Simulation summary

Compound & Space group & Case & Functional & Remark & Result \\
\hline
added Rh atom in a-TeO$_{2}$ & - & in charge state +2, E$_{F}$ = (E$_{VBM}$ + E$_{CBM}$)/2, averaged over the most favourable site per cell & r2SCAN & not checked against measurements; a learned potential made the glass & solution energy with bulk rhodium as the reference state 1.50 eV; solution energy relative to a free Rh atom -3.91 eV \\
tungsten mononitride & Pm$\bar{3}$m & Re$_{W}$ defect, chemical potentials bounded by the elemental phases or spontaneous vacancy formation, competing compounds not considered & r2SCAN & not checked against measurements & Re impurity formation energy in the W-rich limit, referenced to bulk Re 0.72 eV; Re impurity formation energy in the N-rich limit, referenced to bulk Re -0.24 eV \\
added In atom in a-Zn$_{2}$SiO$_{4}$ & - & in charge state +1, E$_{F}$ = (E$_{VBM}$ + E$_{CBM}$)/2, averaged over the most favourable site per cell & PBEsol on r²SCAN geometries & not checked against measurements; a learned potential made the glass & solution energy with bulk indium as the reference state -0.37 eV; solution energy relative to a free In atom -3.10 eV \\
iridium monosilicide & Pnma & Sn$_{i}$ defect & PBEsol on r²SCAN geometries & not checked against measurements; it pushes an atom of Si off its site & E$_{sol}$(Sn) vs. bulk Sn 2.99 eV \\
tungsten disilicide & I4/mmm & Zr$_{W}$ defect & PBEsol on r²SCAN geometries & not checked against measurements; may not be converged with the cell's size & Zr impurity formation energy, referenced to bulk Zr and bulk W 0.32 eV \\
an extra In atom in amorphous Ta3N5 & - & charge +3, Fermi level at mid-gap, mean over cells' lowest sites & r2SCAN & not checked against measurements; a learned potential made the glass & solution energy with bulk indium as the reference state -1.39 eV; solution energy relative to a free In atom -3.79 eV \\
Ta$_{4}$N$_{5}$ & I4/m & Be$_{N}$ defect, lowest-energy inequivalent site, rich limits bounded by the elemental phases or spontaneous vacancy formation, competing compounds not considered & PBEsol on r²SCAN geometries & not checked against measurements & Be impurity formation energy in the Ta-rich limit, referenced to bulk Be 0.94 eV; Be impurity formation energy in the N-rich limit, referenced to bulk Be 3.21 eV \\
added Ag atom in a-Si$_{4}$O$_{5}$N$_{2}$ & - & in charge state -1, E$_{F}$ = (E$_{VBM}$ + E$_{CBM}$)/2, averaged over the most favourable site per cell & HSE06 on r²SCAN geometries & not checked against measurements; a learned potential made the glass & solution energy relative to a free Ag atom 0.02 eV \\
an extra In atom in amorphous Al2O3 & - & charge +2, Fermi level at mid-gap, mean over cells' lowest sites & r²SCAN+rVV10 on r²SCAN geometries & not checked against measurements; a learned potential made the glass & solution energy relative to a free In atom -0.66 eV \\
palladium silicide & P$\bar{6}$2m & Ti$_{Si}$ defect, energetically preferred site among the inequivalent ones & RPBE on r²SCAN geometries & not checked against measurements & Ti impurity formation energy, referenced to bulk Ti and bulk Si 0.53 eV \\
zirconium & P6$_{3}$/mmc & Be$_{i}$ defect & optB86b-vdW on r²SCAN geometries & not checked against measurements & E$_{sol}$(Be) vs. bulk Be 1.38 eV \\
Mo$_{3}$Al & Pm$\bar{3}$n & Ca$_{Mo}$ defect, chemical potentials bounded by the elemental phases or spontaneous vacancy formation, competing compounds not considered & optB86b-vdW on r²SCAN geometries & not checked against measurements & Ca impurity formation energy in the Mo-rich limit, referenced to bulk Ca 3.06 eV; Ca impurity formation energy in the Al-rich limit, referenced to bulk Ca 2.76 eV \\
extra Ge atom in porous organosilicate dielectric (SiCOH) with 2 CH3 : 3 Si & - & in charge state +2, E$_{F}$ = (E$_{VBM}$ + E$_{CBM}$)/2, averaged over the most favourable site per cell & r2SCAN & not checked against measurements; the glass is a bond-switching model & solution energy with bulk germanium as the reference state 4.93 eV; solution energy relative to a free Ge atom 1.06 eV \\
niobium carbide & Fm$\bar{3}$m & In$_{Nb}$ defect, chemical potentials bounded by the elemental phases or spontaneous vacancy formation, competing compounds not considered & r2SCAN & not checked against measurements & In impurity formation energy in the Nb-rich limit, referenced to bulk In 3.59 eV; In impurity formation energy in the C-rich limit, referenced to bulk In 3.52 eV \\
NbB2 & P6/mmm & interstitial In & PBEsol on r²SCAN geometries & not checked against measurements; it pushes an atom of B off its site & E$_{sol}$(In) vs. bulk In 12.22 eV \\
Ti2AlC & P63/mmc & N trapped at a vacancy of Al, N next to 2 Al and 2 Ti, including the vacancy's formation, N taken from N2 gas, removed Al referred to the pure element & RPBE on rescaled r²SCAN geometries & not checked against measurements & solution energy without ZPE correction 1.78 eV; heat of solution with the ZPE correction calculated in r2SCAN 1.79 eV \\